Relaxed structures from a DFT study of interstitial O at the perfect basal screw dislocation in AlN (P63mc)

They can include metastable forms and reference structures, such as a clean host or a free molecule. Learned potentials proposed many of the starting structures, and made any amorphous part.

The defect in the perfect supercell (Al288N288O), relaxed in r2SCAN:
577
Lattice="16.144 -14.9349 0 16.144 14.9349 0 0 0 12.4276" pbc="T T T"
N 14.355 -10.549 0
N 19.784 -10.468 0.014
N 12.554 -8.067 -0.001
N 17.938 -8.073 -0.001
N 23.319 -8.066 0.002
Al 8.97 -7.485 -0.001
Al 19.73 -7.483 0.003
N 8.97 -5.585 0
N 14.347 -5.569 -0.001
N 19.733 -5.578 0.002
N 25.115 -5.582 0
Al 7.176 -5 0
Al 12.553 -4.988 0
Al 17.938 -4.992 0.001
Al 23.324 -4.986 0
N 7.172 -3.098 0
N 12.553 -3.09 0.001
N 17.938 -3.09 0
N 23.322 -3.088 0
Al 3.632 -2.572 0.002
Al 8.966 -2.506 0.001
Al 14.349 -2.504 0
Al 19.732 -2.503 0
N 3.612 -0.679 0.01
N 8.964 -0.606 0.002
N 14.348 -0.604 0
N 19.732 -0.603 0
Al 7.17 -0.017 0.003
Al 12.554 -0.017 0.001
Al 17.938 -0.017 0
Al 23.323 -0.016 -0.001
N 7.175 1.886 0.004
N 12.555 1.883 0.001
N 17.938 1.883 0
N 23.322 1.884 -0.001
N 28.711 1.885 -0.001
Al 8.969 2.474 0.002
Al 14.349 2.47 0
Al 19.733 2.47 0
Al 3.71 2.589 0.032
N 8.968 4.374 0.002
N 14.349 4.37 0
N 19.732 4.37 0
Al 7.176 4.968 0.004
Al 12.553 4.955 0.001
Al 17.938 4.956 0
Al 23.322 4.958 -0.001
N 12.551 6.853 0
N 17.938 6.858 -0.001
N 23.322 6.856 -0.001
Al 14.344 7.433 0.001
Al 19.732 7.443 -0.001
Al 8.97 7.453 0.001
N 14.341 9.326 0.003
N 19.732 9.349 0
Al 12.553 9.935 -0.001
Al 17.938 9.929 -0.001
N 18.021 -12.518 0.143
N 27.81 -0.606 1.548
Al 31.411 -0.017 1.542
Al 27.808 2.475 1.549
N 15.268 -13.044 1.552
N 11.662 -10.56 1.551
N 17.025 -10.467 1.604
Al 15.231 -9.932 1.559
Al 20.649 -9.925 1.577
N 9.866 -8.073 1.553
N 15.236 -8.042 1.554
N 20.638 -8.037 1.569
Al 11.659 -7.48 1.553
Al 17.043 -7.482 1.552
Al 22.431 -7.466 1.558
N 6.284 -5.594 1.554
N 11.659 -5.58 1.554
N 17.041 -5.577 1.554
N 22.428 -5.57 1.554
Al 9.865 -4.994 1.554
Al 15.248 -4.99 1.554
Al 20.631 -4.988 1.553
Al 26.011 -4.993 1.554
N 4.495 -3.124 1.569
N 9.863 -3.094 1.554
N 15.246 -3.09 1.554
N 20.631 -3.089 1.553
N 26.011 -3.093 1.552
Al 6.283 -2.511 1.559
Al 11.657 -2.503 1.554
Al 17.041 -2.503 1.553
Al 22.424 -2.502 1.553
Al 27.805 -2.506 1.551
N 0.892 -0.681 1.578
N 6.277 -0.61 1.558
N 11.656 -0.604 1.554
N 17.04 -0.603 1.553
N 22.425 -0.603 1.552
Al 4.48 -0.023 1.553
Al 9.862 -0.017 1.555
Al 15.246 -0.017 1.554
Al 20.63 -0.016 1.553
Al 26.016 -0.015 1.55
N 4.511 1.883 1.57
N 9.864 1.883 1.556
N 15.246 1.883 1.554
N 20.63 1.884 1.553
N 26.015 1.884 1.551
Al 6.299 2.477 1.571
Al 11.658 2.47 1.555
Al 17.041 2.469 1.553
Al 22.425 2.471 1.552
N 6.287 4.38 1.564
N 11.658 4.369 1.555
N 17.041 4.369 1.552
N 22.424 4.371 1.552
Al 9.865 4.962 1.556
Al 15.246 4.955 1.554
Al 20.63 4.957 1.552
Al 26.012 4.962 1.552
N 9.865 6.862 1.555
N 15.247 6.854 1.555
N 20.63 6.858 1.552
Al 11.658 7.448 1.554
Al 17.04 7.443 1.553
Al 22.427 7.442 1.553
N 11.659 9.348 1.554
N 17.04 9.348 1.552
Al 15.235 9.916 1.553
Al 20.635 9.917 1.562
N 15.231 11.811 1.552
Al 17.02 12.362 1.592
Al 17.006 -12.345 1.673
N 17.937 -13.052 3.134
Al 14.347 -12.458 3.106
N 14.347 -10.556 3.107
N 19.733 -10.549 3.112
Al 12.554 -9.968 3.107
Al 17.947 -9.924 3.133
N 12.555 -8.068 3.107
N 23.323 -8.067 3.111
N 17.947 -8.036 3.121
Al 8.97 -7.485 3.107
Al 14.346 -7.468 3.11
Al 19.738 -7.456 3.118
N 8.97 -5.585 3.108
N 14.348 -5.571 3.11
N 19.735 -5.563 3.112
N 25.114 -5.581 3.108
Al 7.177 -4.999 3.108
Al 12.554 -4.989 3.107
Al 17.937 -4.988 3.107
Al 23.322 -4.987 3.109
N 7.177 -3.099 3.111
N 12.554 -3.09 3.107
N 17.938 -3.088 3.107
N 23.322 -3.089 3.108
N 28.699 -3.097 3.106
Al 3.589 -2.516 3.111
Al 8.969 -2.506 3.109
Al 14.349 -2.503 3.107
Al 19.733 -2.503 3.107
Al 25.116 -2.503 3.106
N 3.587 -0.612 3.107
N 8.968 -0.607 3.109
N 14.348 -0.603 3.107
N 19.732 -0.603 3.106
N 25.117 -0.604 3.104
N 30.501 -0.605 3.096
Al 1.793 -0.022 3.1
Al 7.174 -0.018 3.111
Al 12.554 -0.017 3.108
Al 17.938 -0.017 3.106
Al 23.323 -0.015 3.105
Al 28.706 -0.017 3.101
N 7.184 1.882 3.119
N 12.555 1.882 3.109
N 17.939 1.883 3.106
N 23.322 1.884 3.105
N 28.703 1.884 3.103
Al 3.589 2.482 3.112
Al 8.974 2.473 3.113
Al 14.349 2.469 3.107
Al 19.733 2.47 3.106
Al 25.116 2.473 3.104
N 8.972 4.373 3.111
N 14.348 4.368 3.107
N 19.732 4.37 3.106
N 25.115 4.372 3.105
Al 7.182 4.969 3.115
Al 12.555 4.957 3.108
Al 17.938 4.955 3.106
Al 23.321 4.958 3.106
N 12.554 6.856 3.107
N 17.937 6.856 3.105
N 23.321 6.858 3.107
Al 14.348 7.441 3.109
Al 19.734 7.438 3.109
Al 8.972 7.454 3.109
N 14.347 9.339 3.11
N 19.734 9.334 3.111
Al 12.555 9.937 3.107
Al 17.942 9.916 3.115
N 17.945 11.81 3.121
Al 14.347 12.427 3.105
N 15.248 -13.048 4.657
Al 17.042 -12.456 4.681
N 11.659 -10.561 4.658
N 17.043 -10.553 4.668
Al 15.248 -9.964 4.66
Al 20.632 -9.966 4.668
N 9.866 -8.073 4.66
N 15.248 -8.063 4.66
N 20.632 -8.065 4.666
Al 11.658 -7.48 4.66
Al 17.039 -7.463 4.667
Al 22.425 -7.477 4.664
N 6.279 -5.588 4.661
N 11.658 -5.581 4.661
N 17.038 -5.567 4.664
N 22.424 -5.577 4.662
Al 9.865 -4.994 4.661
Al 15.245 -4.984 4.662
Al 20.632 -4.982 4.664
Al 26.011 -4.993 4.661
N 4.486 -3.101 4.663
N 9.865 -3.094 4.662
N 15.246 -3.086 4.662
N 20.631 -3.085 4.662
N 26.011 -3.094 4.659
Al 6.278 -2.508 4.663
Al 11.658 -2.504 4.662
Al 17.041 -2.501 4.66
Al 22.425 -2.5 4.66
Al 27.804 -2.505 4.659
N 0.899 -0.612 4.656
N 6.276 -0.607 4.663
N 11.657 -0.605 4.662
N 17.04 -0.602 4.66
N 22.425 -0.602 4.659
N 27.807 -0.605 4.655
Al 4.482 -0.016 4.663
Al 9.863 -0.017 4.663
Al 15.246 -0.017 4.66
Al 20.63 -0.016 4.659
Al 26.013 -0.016 4.657
Al 31.394 -0.017 4.655
N 4.484 1.886 4.666
N 9.867 1.883 4.666
N 15.246 1.882 4.66
N 20.63 1.883 4.659
N 26.012 1.884 4.657
Al 6.278 2.475 4.667
Al 11.659 2.471 4.663
Al 17.041 2.468 4.66
Al 22.424 2.471 4.659
Al 27.804 2.474 4.657
N 6.28 4.376 4.665
N 11.659 4.37 4.662
N 17.04 4.367 4.659
N 22.424 4.37 4.659
Al 9.867 4.962 4.664
Al 15.246 4.954 4.661
Al 20.63 4.955 4.66
Al 26.01 4.962 4.659
N 9.866 6.862 4.662
N 15.246 6.852 4.661
N 20.631 6.854 4.661
Al 11.659 7.449 4.661
Al 17.039 7.438 4.661
Al 22.423 7.446 4.66
N 11.659 9.348 4.66
N 17.037 9.336 4.661
Al 15.246 9.932 4.659
Al 20.63 9.933 4.662
N 15.247 11.834 4.656
Al 17.041 12.423 4.663
N 17.94 -13.052 6.218
Al 14.348 -12.458 6.21
N 14.349 -10.557 6.21
N 19.732 -10.557 6.219
Al 12.556 -9.969 6.211
Al 17.939 -9.961 6.217
N 12.556 -8.069 6.213
N 17.939 -8.061 6.215
N 23.32 -8.07 6.217
Al 8.969 -7.484 6.213
Al 14.349 -7.477 6.213
Al 19.733 -7.474 6.217
N 8.969 -5.584 6.214
N 14.348 -5.577 6.214
N 19.733 -5.574 6.215
N 25.113 -5.583 6.213
Al 7.175 -4.997 6.214
Al 12.555 -4.991 6.214
Al 17.939 -4.983 6.216
Al 23.321 -4.99 6.215
N 7.174 -3.097 6.215
N 12.555 -3.091 6.215
N 17.939 -3.085 6.215
N 23.321 -3.091 6.213
N 28.701 -3.098 6.211
Al 3.587 -2.51 6.215
Al 8.967 -2.505 6.215
Al 14.348 -2.501 6.215
Al 19.733 -2.499 6.215
Al 25.114 -2.503 6.212
N 3.587 -0.608 6.217
N 8.965 -0.606 6.216
N 14.348 -0.602 6.215
N 19.733 -0.601 6.214
N 25.115 -0.604 6.21
N 30.494 -0.609 6.206
Al 1.793 -0.018 6.211
Al 7.17 -0.017 6.218
Al 12.554 -0.017 6.215
Al 17.938 -0.016 6.214
Al 23.322 -0.015 6.212
Al 28.702 -0.016 6.21
N 7.173 1.884 6.22
N 12.555 1.882 6.216
N 17.938 1.883 6.214
N 23.321 1.884 6.212
N 28.699 1.884 6.209
Al 3.587 2.475 6.222
Al 8.967 2.472 6.217
Al 14.349 2.468 6.214
Al 19.733 2.468 6.213
Al 25.114 2.473 6.211
N 8.968 4.372 6.216
N 14.348 4.366 6.213
N 19.733 4.366 6.213
N 25.113 4.372 6.211
Al 7.176 4.965 6.218
Al 12.556 4.958 6.215
Al 17.939 4.952 6.212
Al 23.32 4.959 6.212
N 17.94 6.849 6.211
N 12.555 6.857 6.214
N 23.32 6.859 6.213
Al 14.348 7.444 6.212
Al 19.732 7.442 6.213
Al 8.97 7.453 6.215
N 14.348 9.344 6.21
N 19.731 9.342 6.213
Al 12.556 9.937 6.212
Al 17.936 9.929 6.211
N 17.939 11.829 6.209
Al 14.351 12.426 6.211
N 15.244 -13.05 7.76
Al 17.037 -12.453 7.761
N 11.657 -10.56 7.762
N 17.038 -10.551 7.76
Al 15.245 -9.963 7.764
Al 20.628 -9.966 7.772
N 9.865 -8.072 7.766
N 15.246 -8.063 7.766
N 20.631 -8.066 7.768
Al 11.658 -7.48 7.765
Al 17.039 -7.469 7.766
Al 22.424 -7.478 7.769
N 6.28 -5.589 7.767
N 11.658 -5.58 7.767
N 17.039 -5.571 7.766
N 22.424 -5.578 7.768
Al 9.865 -4.994 7.767
Al 15.245 -4.987 7.766
Al 20.631 -4.985 7.768
Al 26.01 -4.994 7.766
N 4.486 -3.101 7.766
N 9.864 -3.094 7.768
N 15.246 -3.088 7.767
N 20.631 -3.087 7.767
N 26.009 -3.095 7.765
Al 6.276 -2.507 7.768
Al 11.657 -2.504 7.768
Al 17.041 -2.501 7.768
Al 22.425 -2.501 7.767
Al 27.802 -2.506 7.763
N 0.896 -0.614 7.754
N 6.272 -0.607 7.771
N 11.656 -0.605 7.769
N 17.04 -0.602 7.768
N 22.425 -0.602 7.766
N 27.802 -0.606 7.761
Al 4.476 -0.017 7.776
Al 9.862 -0.017 7.77
Al 15.246 -0.017 7.768
Al 20.63 -0.016 7.768
Al 26.011 -0.015 7.764
Al 31.39 -0.019 7.762
N 4.481 1.885 7.779
N 9.863 1.883 7.77
N 15.246 1.883 7.768
N 20.63 1.883 7.767
N 26.008 1.884 7.764
Al 6.274 2.475 7.772
Al 11.657 2.47 7.769
Al 17.041 2.468 7.767
Al 22.425 2.47 7.766
Al 27.8 2.475 7.762
N 6.278 4.375 7.771
N 11.658 4.369 7.767
N 17.041 4.367 7.767
N 22.425 4.369 7.766
Al 9.865 4.961 7.769
Al 15.245 4.951 7.766
Al 20.631 4.954 7.765
Al 26.009 4.963 7.765
N 15.244 6.848 7.763
N 9.865 6.861 7.768
N 20.632 6.851 7.764
Al 11.658 7.447 7.766
Al 17.037 7.432 7.761
Al 22.424 7.446 7.766
N 11.657 9.347 7.764
N 17.035 9.326 7.756
Al 15.245 9.928 7.764
Al 20.63 9.932 7.765
N 15.247 11.829 7.764
Al 17.041 12.42 7.759
N 17.929 -13.042 9.3
Al 14.339 -12.454 9.31
N 14.34 -10.552 9.311
N 19.73 -10.549 9.329
Al 12.551 -9.967 9.316
Al 17.935 -9.946 9.307
N 12.553 -8.067 9.318
N 23.321 -8.068 9.322
N 17.942 -8.049 9.314
Al 8.969 -7.485 9.32
Al 14.346 -7.472 9.317
Al 19.734 -7.464 9.317
N 8.969 -5.585 9.32
N 14.348 -5.574 9.318
N 19.733 -5.568 9.319
N 25.114 -5.582 9.32
Al 7.176 -4.998 9.32
Al 12.554 -4.99 9.32
Al 17.937 -4.989 9.322
Al 23.322 -4.988 9.32
N 7.175 -3.097 9.32
N 12.554 -3.091 9.321
N 17.938 -3.089 9.321
N 23.321 -3.09 9.32
N 28.693 -3.101 9.315
Al 3.583 -2.52 9.318
Al 8.967 -2.505 9.321
Al 14.349 -2.503 9.321
Al 19.733 -2.503 9.322
Al 25.115 -2.503 9.319
N 3.576 -0.613 9.331
N 8.964 -0.606 9.323
N 14.348 -0.603 9.322
N 19.733 -0.603 9.321
N 25.116 -0.604 9.319
N 30.484 -0.612 9.31
Al 1.774 -0.028 9.326
Al 7.168 -0.018 9.325
Al 12.554 -0.017 9.322
Al 17.938 -0.017 9.321
Al 23.322 -0.016 9.32
Al 28.699 -0.015 9.315
N 7.172 1.883 9.324
N 12.554 1.882 9.322
N 17.939 1.883 9.321
N 23.322 1.884 9.32
N 28.693 1.885 9.313
Al 3.574 2.482 9.33
Al 8.967 2.472 9.323
Al 14.348 2.469 9.322
Al 19.733 2.47 9.32
Al 25.116 2.472 9.319
N 8.969 4.372 9.322
N 14.348 4.368 9.321
N 19.733 4.37 9.32
N 25.115 4.372 9.319
Al 7.178 4.966 9.322
Al 12.553 4.955 9.321
Al 17.938 4.955 9.32
Al 23.321 4.958 9.319
N 12.552 6.853 9.32
N 17.937 6.855 9.319
N 23.321 6.857 9.319
Al 14.345 7.434 9.314
Al 19.736 7.432 9.317
Al 8.97 7.453 9.321
N 14.342 9.328 9.309
N 19.74 9.325 9.315
Al 12.553 9.934 9.317
Al 17.946 9.896 9.3
N 17.951 11.778 9.284
Al 14.342 12.421 9.315
Al 17.019 -12.414 10.839
N 17.017 -10.506 10.835
Al 17.002 12.298 10.807
N 16.98 14.137 10.768
N 15.23 -13.041 10.852
N 11.661 -10.56 10.873
Al 15.234 -9.947 10.863
Al 20.642 -9.932 10.866
N 9.866 -8.073 10.873
N 15.237 -8.05 10.873
N 20.636 -8.043 10.867
Al 11.658 -7.48 10.873
Al 17.041 -7.482 10.876
Al 22.428 -7.469 10.875
N 6.284 -5.595 10.874
N 11.658 -5.58 10.874
N 17.04 -5.578 10.875
N 22.427 -5.572 10.875
Al 9.865 -4.994 10.874
Al 15.247 -4.99 10.873
Al 20.63 -4.99 10.876
Al 26.011 -4.994 10.873
N 4.493 -3.123 10.861
N 9.863 -3.094 10.875
N 15.246 -3.09 10.874
N 20.63 -3.09 10.875
N 26.011 -3.094 10.873
Al 6.279 -2.508 10.872
Al 11.657 -2.503 10.875
Al 17.041 -2.503 10.875
Al 22.424 -2.502 10.874
Al 27.805 -2.507 10.871
N 6.268 -0.605 10.877
N 11.656 -0.604 10.875
N 17.04 -0.603 10.874
N 22.425 -0.603 10.873
N 27.808 -0.606 10.872
Al 4.466 -0.018 10.887
Al 9.862 -0.017 10.876
Al 15.246 -0.017 10.875
Al 20.63 -0.016 10.874
Al 26.015 -0.015 10.873
Al 31.405 -0.027 10.858
N 4.476 1.89 10.894
N 9.863 1.883 10.876
N 15.246 1.883 10.875
N 20.63 1.884 10.874
N 26.014 1.884 10.873
Al 6.281 2.476 10.874
Al 11.657 2.47 10.875
Al 17.041 2.469 10.874
Al 22.425 2.471 10.873
Al 27.809 2.474 10.872
N 6.282 4.378 10.875
N 11.657 4.368 10.875
N 17.041 4.369 10.874
N 22.424 4.37 10.873
Al 9.864 4.961 10.876
Al 15.246 4.955 10.873
Al 20.631 4.955 10.874
Al 26.012 4.962 10.873
N 9.864 6.861 10.875
N 15.246 6.856 10.872
N 20.631 6.855 10.875
Al 11.658 7.446 10.874
Al 17.04 7.441 10.873
Al 22.427 7.442 10.873
N 11.659 9.346 10.872
N 17.039 9.347 10.872
Al 15.225 9.897 10.87
Al 20.635 9.916 10.864
N 15.207 11.779 10.866
O 1.486 1.169 11.903
Al 14.363 -12.453 12.417
Al 12.558 -9.968 12.425
Al 17.934 -9.996 12.421
Al 14.344 -7.466 12.425
N 28.698 -3.1 12.426
Al 25.116 -2.503 12.426
N 25.117 -0.603 12.426
N 30.509 -0.613 12.421
Al 1.763 -0.479 12.375
Al 28.713 -0.016 12.423
Al 25.117 2.472 12.426
N 25.116 4.372 12.426
N 17.935 11.857 12.423
Al 14.35 12.416 12.42
